First-principles data

Within r²SCAN+rVV10, an inhibitor layer of FC6H4NH2 (bound by FC6H4NH2 + OH* → C6H5NF* + H2O) on a-HfO2 slab with 6.7 surface OH per nm² (1.19 nm² supercell) (remark: this method missed its lab check on layers' densities and losses; one patch of a glass that a learned potential made) is found to have a saturation packing density, limited by available sites or by a loss of over 0.5 eV in energy gain relative to the first molecule of 3.3 molecules per nm².